{"compound": "Sr2CaO3", "space_group": "P-3m1", "method": "TASK", "excess of the minimum direct energy gap over E_g (DFT, TASK functional) [eV]": 0.17}
{"compound": "Sr3Al2As4", "space_group": "C2/c", "method": "TASK", "excess of the minimum direct energy gap over E_g (DFT, TASK functional) [eV]": 0.00}
{"compound": "CuScS2", "space_group": "P3m1", "method": "TASK", "excess of the minimum direct energy gap over E_g (DFT, TASK functional) [eV]": 0.60}
{"compound": "spinel ZnSc2Se4", "method": "TASK", "excess of the minimum direct energy gap over E_g (DFT, TASK functional) [eV]": 0.00}
{"compound": "Ba4Cu2Sc2O9", "space_group": "Fmmm", "method": "TASK", "excess of the minimum direct energy gap over E_g (DFT, TASK functional) [eV]": 0.05}
{"compound": "Ca3Al2As4", "space_group": "C2/c", "method": "TASK", "excess of the minimum direct energy gap over E_g (DFT, TASK functional) [eV]": 0.00}
{"compound": "AlAsO4", "space_group": "P3121", "method": "TASK", "excess of the minimum direct energy gap over E_g (DFT, TASK functional) [eV]": 0.06}